Calculations on the (021) surface of bismuth palladium oxide (BiPd3O6) in Cmmm with r2SCAN meta-GGA yield an E_surf of 0.58 J/m^2.

Calculations on the (241) surface of gadolinium molybdenum oxide (Gd2MoO6) in C2/c with r2SCAN meta-GGA yield an E_surf of 0.97 J/m^2.

With r2SCAN+rVV10, we obtain for the (0001) surface of bismuth gallium selenide (Bi2GaSe4) in R-3m an E_surf of 0.17 J/m^2.

With r2SCAN+rVV10, we obtain for the (101) surface of K3GdBr6 in C2 (remark: perhaps lowered by a distortion) an E_surf of 0.20 J/m^2.

Calculations on the (310) surface of zirconium rhodium boride (ZrRh3B) in Pm-3m with r2SCAN+rVV10 yield an E_surf of 2.62 J/m^2.

Calculations on the (11-20) surface of LiGeSbTe3 in P3m1 with r2SCAN meta-GGA yield an E_surf of 0.32 J/m^2.

Calculations on a (101)-oriented AuAsTe surface in C2/m with r2SCAN+rVV10 yield an E_surf of 0.38 J/m^2.

Calculations on the (001) surface of ScInS3 in P21/m with r2SCAN+rVV10 yield an E_surf of 0.14 J/m^2.

With r2SCAN meta-GGA, we obtain for the (310) surface of Ti2Co5GaB2 in P4/mbm an E_surf of 2.73 J/m^2.

Calculations on the (01-1) surface of lithium nickel oxide (Li3Ni5O10) in P1 with r2SCAN+U yield an E_surf of 0.66 J/m^2.

Calculations on a (111)-oriented intermetallic La2Y3Pt4 surface in P21/c with r2SCAN meta-GGA yield an E_surf of 1.11 J/m^2.

Calculations on a (100)-oriented CsAs2Te4 surface in P1 with r2SCAN meta-GGA yield an E_surf of 0.12 J/m^2.

With r2SCAN meta-GGA, we obtain for the (023) surface of TiV2C in Cmcm an E_surf of 2.76 J/m^2.

Calculations on a (21-1)-oriented ordered In1.75Ga0.25O3 surface in C2/c with r2SCAN meta-GGA yield an E_surf of 0.97 J/m^2.

With r2SCAN+rVV10, we obtain for the (123) surface of LiBiF4 in I41/a an E_surf of 0.59 J/m^2.

With r2SCAN meta-GGA, we obtain for a (10-14)-oriented L11 CuNi surface in R-3m an E_surf of 2.16 J/m^2.

Calculations on the (013) surface of BaPd3Sb in Imma with r2SCAN+rVV10 yield an E_surf of 1.10 J/m^2.

Calculations on the (111) surface of HoFe4Al8 in I4/mmm with r2SCAN meta-GGA yield an E_surf of 1.81 J/m^2.

With r2SCAN meta-GGA, we obtain for a (010)-oriented ZnCu2SiSe3S surface in Cm an E_surf of 0.55 J/m^2.

Calculations on the (0001) surface of MnRu3 in P63/mmc with r2SCAN meta-GGA yield an E_surf of 2.41 J/m^2.

Calculations on a (031)-oriented intermetallic Fe13Ni3 surface in Amm2 with r2SCAN meta-GGA yield an E_surf of 2.59 J/m^2.

Calculations on the (10-1) surface of palladium boride (Pd13B2) in P-1 with RPBE yield an E_surf of 1.25 J/m^2.

With r2SCAN meta-GGA, we obtain for a (11-20)-oriented AlSrSiH surface in P3m1 an E_surf of 1.00 J/m^2.

Calculations on a (010)-oriented SnZnCu2Se3S surface in P1 with r2SCAN meta-GGA yield an E_surf of 0.41 J/m^2.